Simulation summary

We ran rev-vdW-DF2 on Ce3Pd3Bi4 in I-43d and found that its longitudinal sound speed c_l is 3.51 km s⁻¹, its v_T is 1.84 km s⁻¹ and its θ_Debye is 210 K.